Compound	Case	Theory	Remark	Quadrupole coupling C_Q of ¹⁷O [MHz]	Field-gradient asymmetry η
amorphous InGaZnO4	O atom (bonded to 4 In; 3.09 Å from the defect) at interstitial H (charge +1; as a hydroxyl; nearest metals In at 2.4 Å, In at 2.7 Å, Zn at 2.8 Å, Ga at 2.8 Å and In at 2.9 Å)	r2SCAN	such values missed their lab check; a learned potential made the glass	2.48	0.84